Simulation summary

Crystal & Space group & Functional & Result \\
\hline
trigonal CoNi$_{2}$Cu$_{2}$ & P$\bar{3}$m1, trigonal & DFT-r2SCAN & nearest neighbours (Co–Ni) 2.46 Å; nearest neighbours (Cu–Cu) 2.48 Å \\
orthorhombic Cu$_{5}$GaGe & Cmcm, orthorhombic & DFT-r2SCAN & nearest neighbours (Cu–Ge) 2.42 Å; nearest neighbours (Cu–Ga) 2.45 Å \\
monoclinic KSb$_{2}$O$_{4}$(PO$_{4}$) & C2/c, monoclinic & DFT-r2SCAN & nearest neighbours (P–O) 1.52 Å; nearest neighbours (Sb–O) 1.93 Å; nearest neighbours (K–O) 2.80 Å \\
monoclinic C$_{8}$H$_{12}$N$_{2}$O$_{3}$ & P2$_{1}$, monoclinic & r²SCAN+rVV10 & nearest neighbours (H–O) 0.98 Å; nearest neighbours (H–N) 1.02 Å; nearest neighbours (C–H) 1.09 Å; nearest neighbours (C–O) 1.24 Å; nearest neighbours (C–N) 1.33 Å \\
monoclinic NaFeCl$_{5}$ & C2/c, monoclinic & r²SCAN+U+rVV10 & nearest neighbours (Fe–Cl) 2.24 Å; nearest neighbours (Na–Cl) 2.78 Å \\
cubic Fe$_{2}$Pt$_{6}$B & Fm$\bar{3}$m, cubic & DFT-r2SCAN & nearest neighbours (Pt–B) 2.06 Å; nearest neighbours (Fe–Pt) 2.83 Å \\
hexagonal BaSnGe & P6$_{3}$/mmc, hexagonal & DFT-r2SCAN & nearest neighbours (Sn–Ge) 2.78 Å; nearest neighbours (Ba–Ge) 3.33 Å; nearest neighbours (Ba–Sn) 3.51 Å \\
Ni2 S4 Tl2 U1 & C2/m & DFT-r2SCAN & nearest neighbours (Ni–S) 2.28 Å; nearest neighbours (U–S) 2.67 Å; nearest neighbours (Tl–S) 3.18 Å \\
orthorhombic Sr$_{3}$Pd$_{3}$Zn$_{2}$ & Cmcm, orthorhombic & DFT-r2SCAN & nearest neighbours (Pd–Zn) 2.60 Å; nearest neighbours (Sr–Pd) 3.08 Å \\
In2PoS4 & I4/m & r²SCAN+rVV10 & nearest neighbours (In–S) 2.49 Å; nearest neighbours (Po–S) 2.77 Å \\
Li6LaPd2 & P4/mmm & DFT-r2SCAN & nearest neighbours (Li–Pd) 2.64 Å; nearest neighbours (Li–Li) 2.85 Å; nearest neighbours (La–Pd) 3.15 Å \\
monoclinic BaP$_{3}$NO$_{11}$ & P2$_{1}$/c, monoclinic & DFT-r2SCAN & nearest neighbours (N–O) 1.16 Å; nearest neighbours (P–O) 1.47 Å; nearest neighbours (Ba–O) 2.62 Å \\